Simulation summary

tetragonal K2Mg2PSb in P4mm, #99 by PBEsol (remark: doubtful) → harmonic mean of the directional hole effective masses 0.557 m_0